DFT results

We ran GGA-PBEsol on InSbTe2 (space group P4/mmm) and found that its lowest optical phonon frequency at Γ (imaginary shown as negative) is 32.42 cm^-1.
We ran MACE-MPA-0 (machine-learned potential) on YNbSe4 (space group C2/c) and found that its lowest optical phonon frequency at Γ (imaginary shown as negative) is -26.54 cm^-1.